Relaxed structures from a DFT study of an O vacancy near the interface of SiO2 on relaxed Si0.25Ge0.75(001)

They can include metastable forms and reference structures, such as a clean host or a free molecule. Learned potentials proposed many of the starting structures, and made any amorphous part.

A periodic cell (Ge70H4O71Si66, charge +2), relaxed in r2SCAN:
211
Lattice="11.2212 0 0 0 11.2212 0 0.0683 0.5976 30.4881" pbc="T T T"
O 10.642 5.5 0.141
O 11.106 0.313 0.348
Ge 6.599 1.142 0.433
O 5.337 9.276 0.412
Ge 1.673 7.43 0.467
O 3.512 11.078 0.486
Si 4.779 4.805 0.69
Si 6.673 6.371 0.699
Si 0.938 1.482 0.789
Si 10.036 10.366 0.751
Si 9.627 4.466 0.862
Si 5.851 8.369 1.678
Si 2.714 0.367 1.841
Ge 5.64 2.914 1.907
Ge 2.886 5.804 1.854
Ge 0.065 8.639 1.922
Ge 8.291 0.182 1.976
Ge 11.017 3.018 2.113
Ge 8.302 5.736 2.298
Ge 4.146 1.606 3.317
Ge 1.433 4.398 3.302
Ge 4.269 7.259 3.254
Ge 7.024 9.815 3.283
Ge 1.525 10.014 3.298
Ge 9.839 7.265 3.383
Ge 9.663 1.573 3.48
Ge 6.994 4.18 3.548
Ge 11.225 0.13 4.746
Si 2.887 8.614 4.734
Ge 5.569 11.303 4.68
Si 2.809 3.01 4.755
Ge 0.012 5.783 4.766
Ge 5.552 5.756 4.772
Si 8.45 8.608 4.807
Si 8.408 2.932 4.979
Ge 1.417 1.591 6.114
Si 4.169 4.363 6.149
Ge 1.46 7.213 6.103
Ge 7.049 7.161 6.124
Si 4.212 9.965 6.131
Ge 6.979 1.478 6.174
Si 9.844 4.371 6.174
Si 9.835 9.968 6.151
Ge 2.835 0.153 7.546
Ge 5.62 8.589 7.545
Ge 0.019 2.981 7.573
Ge 5.575 2.962 7.56
Ge 2.818 5.773 7.569
Ge 8.448 5.76 7.579
Ge 0.018 8.59 7.564
Ge 8.451 11.336 7.588
Ge 4.198 1.57 9.002
Ge 9.834 1.571 8.983
Ge 7.045 4.329 8.976
Ge 1.438 4.356 8.993
Ge 4.218 7.192 8.972
Ge 9.829 7.187 8.994
Ge 7.043 9.947 8.993
Ge 1.449 9.967 8.99
Si 2.843 2.992 10.412
Si 8.467 2.965 10.399
Ge 11.222 5.742 10.418
Ge 5.612 5.754 10.397
Si 2.852 8.583 10.41
Si 8.432 8.583 10.404
Ge 0.025 11.375 10.427
Ge 5.636 11.376 10.422
Si 9.81 9.956 11.74
Ge 1.468 1.604 11.8
Ge 7.086 1.595 11.799
Si 9.829 4.327 11.778
Si 4.217 4.362 11.771
Ge 1.456 7.153 11.77
Ge 7.035 7.183 11.776
Si 4.244 9.954 11.761
Ge 11.183 8.546 13.117
Ge 0.03 3.007 13.234
Ge 5.666 3.057 13.186
Ge 2.839 5.715 13.227
Ge 8.438 5.73 13.157
Ge 5.596 8.575 13.218
Ge 2.918 11.385 13.169
Ge 8.492 11.357 13.206
Ge 1.409 9.957 14.431
Ge 4.358 1.595 14.591
Ge 9.86 1.59 14.643
Ge 9.837 7.09 14.578
Ge 7.1 9.917 14.608
Ge 1.462 4.339 14.739
Ge 7.02 4.475 14.691
Ge 4.158 7.183 14.656
Si 2.685 8.6 15.932
Si 8.454 3.032 15.98
Si 8.518 8.527 15.977
Ge 0.106 11.345 15.973
Ge 5.781 11.374 16.034
Si 2.91 2.869 16.051
Ge 11.255 5.816 16.15
Ge 5.604 5.933 16.168
Si 2.067 0.866 17.146
Si 10.331 9.514 17.137
Ge 3.792 10.367 17.061
Si 0.857 7.837 17.267
Si 7.269 1.571 17.357
Si 4.315 4.288 17.372
Ge 9.941 4.184 17.492
Si 7.088 7.395 17.512
H 10.969 3.131 17.927
O 8.527 0.942 18.237
O 7.771 6.226 18.398
O 3.36 5.118 18.452
H 4 9.991 18.524
Si 5.585 2.659 18.571
O 6.559 8.523 18.586
O 9.918 9.948 18.669
O 1.888 0.841 18.798
O 1.063 7.699 18.905
O 4.42 1.566 18.961
Si 8.924 5.467 19.24
Si 9.06 11.131 19.375
O 0.957 5.194 19.587
Si 2.989 1.594 19.728
Si 2.469 4.66 19.732
O 2.414 3.079 19.839
O 9.995 6.578 19.75
O 6.199 3.202 19.963
Si 0.377 6.663 19.95
Si 6.717 9.237 20.046
O 7.713 10.501 20.007
O 10.015 0.649 20.467
O 8.214 4.779 20.526
O 5.26 9.758 20.554
Si 6.758 4.266 21.03
O 3.075 5.212 21.105
O 5.69 5.474 21.115
O 3.217 1.003 21.191
O 7.29 8.209 21.174
O 4.094 7.571 21.345
O 0.749 7.052 21.458
Si 4.306 6.024 21.732
Si 4.479 9.068 21.809
Si 10.566 11.472 21.952
O 10.095 9.936 22.135
O 3.135 9.853 22.223
O 0.954 11.502 22.198
O 6.913 3.489 22.423
Si 2.56 11.367 22.383
Si 7.024 8.21 22.784
O 9.839 1.198 23.037
Si 0.497 6.783 23.027
O 5.582 8.95 23.021
O 4.223 5.821 23.331
O 6.973 6.668 23.257
O 11.074 5.338 23.364
O 10.578 7.777 23.541
Si 9.791 9.157 23.513
O 8.189 8.959 23.62
O 3.083 0.678 23.816
O 1.888 6.98 23.82
Si 6.581 3.083 23.95
O 5.192 2.272 24.076
Si 9.327 1.898 24.402
O 7.721 2.051 24.446
O 9.937 3.368 24.478
Si 3.186 6.29 24.485
Si 10.171 4.932 24.649
Si 7.199 5.969 24.704
O 10.405 9.988 24.735
O 6.532 4.487 24.782
O 8.795 5.765 24.845
Si 4.08 1.406 24.866
O 2.769 4.997 25.343
O 3.923 7.364 25.434
O 9.815 1.075 25.709
O 3.162 2.428 25.708
O 6.541 7.001 25.794
O 4.753 11.588 25.926
O 11.015 5.185 26.003
Si 10.482 10.865 26.071
Si 3.197 3.872 26.401
Si 5.156 7.59 26.453
O 5.102 9.157 26.878
O 4.644 4.181 27.053
O 2.719 10.476 27.111
Si 4.35 10.579 27.137
O 9.608 10.091 27.237
Si 1.223 11.052 27.379
O 2.178 3.853 27.634
Si 10.739 5.114 27.577
O 1.248 1.393 27.803
O 4.956 6.711 27.807
O 9.233 5.628 27.929
O 10.921 3.601 28.167
Si 5.219 5.159 28.19
O 6.789 4.775 28.308
O 0.589 6.127 28.271
Si 1.146 2.884 28.379
O 0.608 10.184 28.64
O 4.791 11.137 28.627
Si 10.268 9.692 28.656
Si 8.062 5.451 29.019
O 10.288 8.12 28.992
Si 0.181 7.062 29.523
O 4.514 4.933 29.638
H 7.363 2.333 29.704
O 7.522 6.842 29.716
O 9.449 10.426 29.848
O 1.54 2.84 29.948
O 8.655 4.49 30.213
Si 4.99 11.303 30.236
H 2.75 9.054 30.451

A periodic cell (Ge70H4O71Si66, charge +2), relaxed in r2SCAN:
211
Lattice="11.2212 0 0 0 11.2212 0 0.0683 0.5976 30.4881" pbc="T T T"
O 10.54 5.655 0.12
H 2.838 8.319 0.059
O 11.077 0.395 0.411
Ge 6.621 1.14 0.412
O 5.346 9.283 0.42
Ge 1.757 7.353 0.523
O 3.531 11.1 0.461
Si 4.809 4.786 0.691
Si 6.684 6.372 0.699
Si 10.078 10.364 0.698
Si 0.964 1.527 0.788
Si 9.636 4.527 0.861
Si 5.857 8.362 1.677
Si 2.732 0.376 1.822
Ge 8.304 0.141 1.926
Ge 5.671 2.898 1.901
Ge 2.931 5.741 1.91
Ge 0.1 8.624 1.895
Ge 11.05 3.075 2.094
Ge 8.299 5.747 2.318
Ge 4.165 1.599 3.311
Ge 1.456 4.386 3.348
Ge 4.295 7.244 3.267
Ge 7.038 9.806 3.275
Ge 1.545 10.014 3.276
Ge 9.685 1.572 3.418
Ge 9.863 7.271 3.377
Ge 7.005 4.171 3.553
Ge 0.016 0.133 4.715
Si 2.9 8.61 4.724
Ge 5.586 11.295 4.672
Si 2.83 2.987 4.771
Ge 5.571 5.745 4.786
Ge 0.025 5.788 4.775
Si 8.468 8.606 4.801
Si 8.435 2.908 4.953
Ge 1.426 1.573 6.112
Ge 1.472 7.219 6.106
Ge 7.069 7.157 6.123
Si 4.224 9.959 6.124
Si 9.848 9.976 6.137
Ge 6.995 1.473 6.164
Si 4.181 4.357 6.158
Si 9.854 4.359 6.163
Ge 5.631 8.582 7.539
Ge 2.844 11.361 7.544
Ge 0.028 2.972 7.567
Ge 5.59 2.953 7.558
Ge 8.461 5.748 7.575
Ge 2.825 5.769 7.571
Ge 0.024 8.595 7.559
Ge 8.461 11.332 7.583
Ge 4.202 1.566 8.997
Ge 9.838 1.569 8.981
Ge 7.051 4.325 8.975
Ge 1.439 4.351 8.991
Ge 4.225 7.19 8.97
Ge 9.834 7.185 8.987
Ge 7.048 9.944 8.988
Ge 1.453 9.964 8.991
Si 2.845 2.986 10.411
Si 8.469 2.962 10.399
Ge 5.615 5.748 10.396
Ge 11.22 5.737 10.415
Si 2.855 8.578 10.408
Si 8.434 8.576 10.403
Ge 0.027 11.372 10.427
Ge 5.638 11.371 10.419
Si 9.809 9.954 11.737
Ge 1.464 1.604 11.802
Ge 7.082 1.593 11.796
Si 9.823 4.326 11.78
Si 4.215 4.359 11.771
Ge 1.455 7.148 11.763
Ge 7.034 7.178 11.777
Si 4.24 9.954 11.759
Ge 11.182 8.539 13.111
Ge 11.244 3.006 13.238
Ge 5.662 3.052 13.188
Ge 2.83 5.71 13.226
Ge 8.428 5.721 13.17
Ge 5.589 8.571 13.214
Ge 2.913 11.383 13.173
Ge 8.488 11.358 13.204
Ge 1.399 9.954 14.428
Ge 4.348 1.599 14.597
Ge 9.848 1.593 14.649
Ge 9.838 7.086 14.574
Ge 7.093 9.915 14.598
Ge 1.452 4.339 14.745
Ge 7.005 4.464 14.708
Ge 4.142 7.184 14.65
Si 2.671 8.599 15.935
Si 8.444 3.024 16.008
Si 8.511 8.523 15.96
Ge 0.092 11.339 15.968
Ge 5.771 11.367 16.029
Si 2.895 2.869 16.06
Ge 11.246 5.815 16.161
Ge 5.567 5.926 16.17
Si 2.053 0.857 17.14
Si 10.313 9.512 17.136
Ge 3.783 10.367 17.056
Si 0.844 7.841 17.277
Si 7.239 1.558 17.37
Si 4.266 4.303 17.404
Ge 9.927 4.196 17.518
Si 7.066 7.388 17.471
H 10.958 3.15 17.963
O 8.465 0.923 18.285
O 7.748 6.231 18.372
O 3.286 5.096 18.494
O 6.526 8.534 18.516
H 3.99 10.002 18.521
Si 5.557 2.674 18.571
O 9.898 9.946 18.664
O 1.865 0.81 18.788
O 1.049 7.724 18.914
O 4.366 1.621 18.984
Si 8.902 5.508 19.245
Si 9.03 11.103 19.404
Si 2.925 1.602 19.734
O 0.899 5.253 19.684
O 9.955 6.645 19.736
O 2.271 3.059 19.83
Si 2.386 4.644 19.776
O 6.253 3.193 19.931
Si 0.33 6.74 19.991
Si 6.684 9.181 20.006
O 7.705 10.425 20.035
O 9.991 0.614 20.49
O 8.188 4.84 20.536
O 5.229 9.701 20.518
Si 6.737 4.283 21.01
O 5.617 5.448 21.042
O 7.216 8.073 21.077
O 3.178 1.007 21.19
O 3.021 5.122 21.164
O 3.991 7.518 21.267
O 0.639 7.223 21.489
Si 4.253 5.989 21.711
Si 4.431 8.996 21.754
Si 10.55 11.498 21.994
O 3.128 9.826 22.193
O 0.944 11.421 22.186
O 9.958 10.033 22.292
O 6.872 3.515 22.403
Si 2.548 11.334 22.373
Si 6.962 8.038 22.687
O 9.961 1.356 23.026
O 5.533 8.796 22.951
Si 0.478 6.968 23.078
O 6.915 6.502 23.181
O 4.238 5.841 23.32
O 10.979 5.552 23.371
O 8.125 8.724 23.535
Si 9.649 9.221 23.651
O 3.091 0.643 23.802
O 1.927 7.006 23.779
O 10.757 8.066 23.762
Si 6.597 3.055 23.922
O 5.214 2.232 24.047
O 7.755 2.023 24.356
Si 9.378 2 24.388
O 9.869 3.516 24.421
Si 3.19 6.298 24.47
Si 10.136 5.06 24.658
Si 7.171 5.935 24.682
Si 4.092 1.384 24.836
O 6.578 4.426 24.81
O 8.768 5.886 24.898
O 9.762 10.105 24.959
O 2.774 4.991 25.312
O 3.888 7.363 25.459
O 9.839 1.247 25.736
O 3.199 2.426 25.677
O 6.491 6.984 25.733
O 4.762 11.573 25.911
O 11.014 5.239 26.006
Si 9.313 10.976 26.284
Si 3.218 3.869 26.368
Si 5.148 7.579 26.442
O 5.139 9.146 26.865
O 4.651 4.198 27.043
O 2.763 10.434 27.121
Si 4.406 10.565 27.127
O 11.133 10.413 27.209
O 2.187 3.824 27.592
Si 10.753 5.079 27.576
O 1.296 1.365 27.755
O 4.979 6.717 27.811
Si 1.414 11.001 27.765
O 9.271 5.635 27.954
O 10.917 3.537 28.099
Si 5.235 5.162 28.188
Si 1.156 2.864 28.336
O 6.809 4.783 28.312
O 0.656 5.977 28.343
O 4.815 11.133 28.618
Si 10.805 9.777 28.733
O 10.643 8.194 28.784
Si 8.084 5.455 29.026
O 1.099 10.277 29.211
Si 0.301 7.022 29.513
O 4.529 4.931 29.636
H 7.38 2.337 29.683
O 7.549 6.849 29.722
O 9.691 10.454 29.685
O 1.549 2.821 29.904
O 8.68 4.497 30.223
Si 5.014 11.307 30.23

A periodic cell (Ge70H4O71Si66), relaxed in r2SCAN:
211
Lattice="11.2212 0 0 0 11.2212 0 0.0683 0.5976 30.4881" pbc="T T T"
O 10.622 5.498 0.132
O 11.109 0.317 0.324
O 5.334 9.284 0.415
Ge 6.601 1.157 0.456
Ge 1.672 7.431 0.503
O 3.508 11.087 0.482
Si 4.78 4.816 0.707
Si 6.66 6.384 0.714
Si 0.937 1.482 0.801
Si 10.04 10.375 0.763
Si 9.614 4.474 0.889
Si 5.846 8.374 1.688
Si 2.707 0.376 1.846
Ge 5.638 2.925 1.915
Ge 2.893 5.807 1.871
Ge 0.06 8.654 1.932
Ge 8.299 0.18 1.98
Ge 11.017 3.018 2.108
Ge 8.29 5.748 2.306
Ge 4.144 1.605 3.328
Ge 1.431 4.398 3.319
Ge 4.28 7.263 3.275
Ge 7.017 9.82 3.294
Ge 1.532 10.021 3.316
Ge 9.839 7.272 3.402
Ge 9.671 1.572 3.497
Ge 6.993 4.185 3.57
Ge 11.223 0.132 4.745
Si 2.889 8.62 4.731
Ge 5.567 11.306 4.675
Si 2.806 3.01 4.752
Ge 5.555 5.744 4.778
Ge 0.012 5.786 4.76
Si 8.453 8.615 4.803
Si 8.418 2.934 4.971
Ge 1.414 1.595 6.123
Ge 1.456 7.219 6.113
Ge 7.048 7.168 6.13
Si 4.21 9.971 6.141
Ge 6.979 1.487 6.178
Si 4.16 4.366 6.164
Si 9.844 4.377 6.184
Si 9.83 9.975 6.165
Ge 2.832 0.158 7.533
Ge 5.577 2.962 7.542
Ge 5.619 8.595 7.527
Ge 11.236 8.594 7.549
Ge 11.237 2.988 7.56
Ge 2.81 5.776 7.554
Ge 8.45 5.765 7.564
Ge 8.447 11.348 7.573
Ge 4.196 1.578 8.999
Ge 9.832 1.577 8.984
Ge 7.043 4.334 8.973
Ge 1.431 4.362 8.995
Ge 4.214 7.198 8.968
Ge 9.825 7.194 8.994
Ge 1.444 9.973 8.989
Ge 7.042 9.953 8.989
Si 2.842 2.999 10.388
Si 8.466 2.974 10.374
Ge 11.215 5.745 10.395
Ge 5.609 5.757 10.366
Si 2.852 8.589 10.384
Si 8.431 8.591 10.38
Ge 5.633 11.381 10.395
Ge 11.242 11.378 10.405
Si 4.24 9.964 11.75
Si 9.806 9.962 11.731
Ge 1.466 1.613 11.786
Ge 7.084 1.602 11.782
Si 9.823 4.333 11.768
Si 4.214 4.37 11.757
Ge 1.45 7.162 11.755
Ge 7.03 7.188 11.758
Ge 8.433 5.738 13.128
Ge 11.181 8.553 13.088
Ge 2.913 11.391 13.142
Ge 11.25 3.013 13.204
Ge 5.662 3.063 13.153
Ge 2.837 5.724 13.195
Ge 5.596 8.58 13.186
Ge 8.487 11.365 13.177
Ge 1.401 9.966 14.413
Ge 4.355 1.607 14.569
Ge 9.855 1.6 14.618
Ge 9.832 7.099 14.556
Ge 4.156 7.191 14.633
Ge 7.094 9.925 14.588
Ge 1.46 4.348 14.711
Ge 7.014 4.481 14.663
Si 2.681 8.605 15.908
Si 2.903 2.88 16.026
Si 8.446 3.035 15.951
Si 8.517 8.538 15.956
Ge 0.101 11.359 15.951
Ge 5.777 11.383 16.008
Ge 0.036 5.826 16.117
Ge 5.603 5.942 16.141
Ge 3.786 10.376 17.035
Si 2.061 0.879 17.122
Si 10.334 9.523 17.113
Si 0.856 7.84 17.245
Si 7.266 1.577 17.334
Si 4.318 4.291 17.344
Ge 9.936 4.195 17.451
Si 7.089 7.401 17.487
H 10.958 3.146 17.913
O 8.518 0.954 18.24
O 7.769 6.245 18.401
Si 5.587 2.668 18.541
O 3.374 5.11 18.453
H 3.986 10.005 18.503
O 6.562 8.527 18.579
O 9.924 9.957 18.656
O 1.887 0.857 18.784
O 4.426 1.571 18.948
O 1.059 7.694 18.892
Si 8.926 5.461 19.21
Si 9.065 11.137 19.357
O 0.966 5.186 19.587
Si 2.997 1.595 19.708
Si 2.481 4.658 19.726
O 9.997 6.563 19.753
O 2.429 3.079 19.868
Si 0.379 6.656 19.933
O 6.177 3.211 19.951
Si 6.727 9.238 20.032
O 7.729 10.499 20.011
O 10.021 0.652 20.459
O 8.214 4.772 20.503
O 5.274 9.765 20.555
Si 6.759 4.266 21.008
O 3.08 5.223 21.101
O 5.7 5.483 21.119
O 3.229 0.99 21.171
O 7.296 8.211 21.168
O 4.104 7.579 21.349
O 0.75 7.043 21.447
Si 4.313 6.028 21.728
Si 4.493 9.075 21.806
Si 10.577 11.48 21.94
O 10.106 9.946 22.136
O 3.149 9.856 22.23
O 0.966 11.505 22.192
O 6.917 3.49 22.405
Si 2.574 11.373 22.372
Si 7.035 8.215 22.776
O 9.86 1.214 23.029
Si 0.502 6.781 23.015
O 5.595 8.956 23.02
O 4.228 5.826 23.328
O 6.985 6.675 23.254
O 11.081 5.34 23.375
O 10.583 7.78 23.527
Si 9.802 9.163 23.509
O 8.199 8.965 23.614
O 3.095 0.693 23.805
O 1.893 6.984 23.81
Si 6.592 3.088 23.933
O 5.206 2.272 24.069
Si 9.341 1.903 24.397
O 7.734 2.057 24.428
O 9.945 3.375 24.489
Si 3.191 6.298 24.482
Si 10.18 4.941 24.664
Si 7.205 5.976 24.702
O 10.416 9.985 24.735
O 6.543 4.49 24.767
O 8.801 5.772 24.846
Si 4.089 1.416 24.864
O 2.773 5.01 25.345
O 3.928 7.378 25.424
O 9.817 1.069 25.698
O 3.176 2.447 25.696
O 6.54 7.008 25.784
O 4.759 11.599 25.927
O 11.016 5.198 26.016
Si 10.494 10.863 26.075
Si 3.205 3.885 26.408
Si 5.158 7.6 26.453
O 5.107 9.169 26.867
O 4.651 4.199 27.052
O 2.728 10.487 27.101
Si 4.359 10.593 27.15
O 9.622 10.092 27.238
Si 1.232 11.062 27.38
O 2.182 3.856 27.633
Si 10.741 5.125 27.598
O 1.256 1.407 27.778
O 4.955 6.72 27.799
O 9.233 5.63 27.937
O 10.927 3.603 28.162
Si 5.226 5.17 28.203
O 6.797 4.792 28.297
O 0.597 6.13 28.284
Si 1.152 2.888 28.388
O 0.62 10.196 28.634
O 4.798 11.146 28.631
Si 10.281 9.697 28.667
Si 8.063 5.46 29.039
O 10.309 8.124 28.978
Si 0.193 7.066 29.548
O 4.519 4.944 29.64
H 7.354 2.325 29.706
O 7.516 6.85 29.72
O 9.458 10.432 29.846
O 1.551 2.833 29.946
O 8.65 4.491 30.221
Si 4.996 11.319 30.257
H 2.739 9.047 30.448

A periodic cell (Ge70H4O71Si66), relaxed in r2SCAN:
211
Lattice="11.2212 0 0 0 11.2212 0 0.0683 0.5976 30.4881" pbc="T T T"
O 10.505 5.663 0.123
H 2.818 8.306 0.063
O 11.068 0.399 0.392
Ge 6.614 1.147 0.44
O 5.332 9.287 0.43
O 3.517 11.106 0.466
Ge 1.749 7.349 0.571
Si 4.804 4.791 0.716
Si 6.665 6.381 0.72
Si 10.074 10.368 0.725
Si 0.954 1.526 0.804
Si 9.617 4.533 0.895
Si 5.846 8.364 1.694
Si 2.716 0.383 1.835
Ge 8.3 0.136 1.94
Ge 5.663 2.905 1.917
Ge 2.934 5.739 1.937
Ge 0.093 8.635 1.917
Ge 11.047 3.077 2.097
Ge 8.278 5.754 2.336
Ge 4.155 1.595 3.328
Ge 4.301 7.245 3.297
Ge 7.023 9.806 3.295
Ge 1.548 10.019 3.305
Ge 9.688 1.569 3.44
Ge 1.449 4.384 3.375
Ge 9.856 7.273 3.403
Ge 6.997 4.171 3.584
Ge 11.229 0.133 4.723
Si 2.897 8.613 4.731
Ge 5.577 11.297 4.676
Si 2.821 2.984 4.777
Ge 5.568 5.731 4.801
Ge 0.019 5.789 4.779
Si 8.465 8.609 4.805
Si 8.437 2.908 4.953
Ge 1.419 1.572 6.131
Ge 1.464 7.221 6.124
Ge 7.065 7.158 6.138
Si 4.22 9.96 6.143
Ge 6.991 1.477 6.176
Si 4.167 4.355 6.18
Si 9.851 4.359 6.182
Si 9.839 9.978 6.158
Ge 5.588 2.95 7.548
Ge 5.627 8.583 7.531
Ge 2.837 11.361 7.54
Ge 0.022 2.974 7.563
Ge 8.459 5.748 7.568
Ge 2.812 5.768 7.564
Ge 0.018 8.595 7.552
Ge 8.453 11.339 7.576
Ge 4.199 1.567 9.002
Ge 9.835 1.569 8.989
Ge 7.047 4.325 8.98
Ge 1.431 4.352 9.001
Ge 4.22 7.189 8.974
Ge 9.829 7.185 8.995
Ge 7.045 9.944 8.993
Ge 1.447 9.964 8.999
Si 2.843 2.988 10.392
Si 8.467 2.964 10.381
Ge 5.609 5.747 10.373
Ge 11.213 5.735 10.4
Si 2.853 8.579 10.39
Si 8.431 8.579 10.385
Ge 5.633 11.37 10.399
Ge 11.243 11.371 10.412
Si 9.804 9.953 11.735
Ge 1.464 1.606 11.795
Ge 7.081 1.592 11.787
Si 9.818 4.325 11.777
Si 4.213 4.36 11.763
Ge 1.449 7.15 11.757
Ge 7.029 7.177 11.767
Si 4.237 9.957 11.756
Ge 8.424 5.724 13.144
Ge 11.179 8.54 13.087
Ge 11.243 3.006 13.213
Ge 5.659 3.051 13.16
Ge 2.83 5.712 13.199
Ge 5.59 8.57 13.189
Ge 2.909 11.384 13.151
Ge 8.483 11.357 13.181
Ge 1.392 9.955 14.415
Ge 4.348 1.603 14.58
Ge 9.844 1.596 14.628
Ge 9.832 7.089 14.558
Ge 4.143 7.183 14.633
Ge 7.087 9.917 14.586
Ge 1.452 4.34 14.722
Ge 7.001 4.462 14.683
Si 8.51 8.528 15.946
Si 2.669 8.596 15.914
Ge 0.088 11.346 15.949
Si 2.891 2.873 16.04
Si 8.437 3.021 15.98
Ge 5.77 11.37 16.01
Ge 11.25 5.82 16.131
Ge 5.571 5.927 16.146
Ge 3.778 10.368 17.033
Si 2.047 0.862 17.119
Si 10.317 9.517 17.117
Si 0.843 7.838 17.255
Si 7.239 1.56 17.353
Si 4.276 4.298 17.378
Ge 9.924 4.199 17.477
Si 7.069 7.386 17.455
H 10.95 3.155 17.946
O 8.464 0.931 18.288
O 7.747 6.241 18.381
Si 5.561 2.672 18.549
O 3.308 5.091 18.49
O 6.528 8.527 18.52
H 3.976 10.007 18.503
O 9.909 9.952 18.657
O 1.864 0.818 18.777
O 1.042 7.712 18.903
O 4.376 1.607 18.967
Si 8.905 5.488 19.218
Si 9.038 11.106 19.389
Si 2.939 1.594 19.712
O 0.914 5.232 19.669
O 9.958 6.614 19.746
O 2.301 3.056 19.848
Si 2.407 4.639 19.761
O 6.215 3.186 19.94
Si 0.336 6.716 19.97
Si 6.694 9.181 19.999
O 7.719 10.423 20.036
O 9.993 0.616 20.49
O 8.189 4.812 20.512
O 5.243 9.709 20.524
Si 6.737 4.274 20.996
O 5.634 5.456 21.053
O 7.223 8.084 21.087
O 3.19 0.993 21.173
O 3.031 5.136 21.153
O 4.008 7.526 21.279
O 0.655 7.182 21.476
Si 4.264 5.992 21.708
Si 4.444 9.006 21.757
Si 10.557 11.502 21.988
O 3.136 9.829 22.201
O 0.953 11.435 22.187
O 9.982 10.031 22.288
O 6.881 3.517 22.401
Si 2.559 11.341 22.364
Si 6.972 8.059 22.694
O 9.963 1.354 23.028
O 5.543 8.815 22.961
Si 0.488 6.935 23.062
O 6.925 6.524 23.193
O 4.242 5.834 23.318
O 11.002 5.518 23.384
O 8.132 8.755 23.543
Si 9.672 9.213 23.643
O 10.744 8.025 23.724
O 3.103 0.656 23.793
O 1.93 6.999 23.776
Si 6.607 3.062 23.92
O 5.229 2.23 24.052
O 7.768 2.036 24.361
Si 9.39 1.99 24.401
O 9.897 3.501 24.462
Si 3.198 6.296 24.469
Si 10.152 5.051 24.679
Si 7.178 5.943 24.688
Si 4.098 1.389 24.841
O 6.579 4.435 24.805
O 8.776 5.875 24.89
O 9.845 10.078 24.955
O 2.781 4.998 25.321
O 3.901 7.369 25.445
O 9.848 1.217 25.735
O 3.206 2.439 25.67
O 6.5 6.991 25.74
O 4.757 11.577 25.919
O 11.014 5.261 26.029
Si 9.345 10.931 26.282
Si 3.221 3.874 26.381
Si 5.15 7.583 26.447
O 5.128 9.151 26.865
O 4.653 4.2 27.055
O 2.751 10.443 27.109
Si 4.397 10.572 27.143
O 11.112 10.427 27.23
O 2.182 3.823 27.592
Si 10.748 5.088 27.602
O 1.292 1.375 27.739
O 4.97 6.715 27.805
Si 1.407 11.012 27.769
O 9.261 5.637 27.965
O 10.912 3.536 28.094
Si 5.235 5.165 28.208
Si 1.151 2.866 28.348
O 6.81 4.793 28.313
O 0.655 5.97 28.373
O 4.801 11.134 28.629
O 10.67 8.192 28.782
Si 10.814 9.775 28.766
Si 8.079 5.461 29.053
O 1.112 10.286 29.21
O 4.525 4.939 29.646
Si 0.307 7.021 29.551
H 7.364 2.322 29.692
O 7.534 6.853 29.733
O 9.692 10.446 29.702
O 1.546 2.813 29.906
O 8.674 4.496 30.237
Si 5.006 11.316 30.255
